3C-silicon carbide (F-43m, cubic), substitutional scandium on the carbon site, q = +1, Sc displaced from the lattice site on relaxation, similar to a vacancy–interstitial complex | PBEsol (partly with r2SCAN force constants) + T-matrix (remark: not checked against measurements; the defect's scattering is probably a little low; a weak resonance can come from the cell's size; from a small supercell, whose images affect the defect strongly) | phonon frequency at the scattering resonance 5.7 THz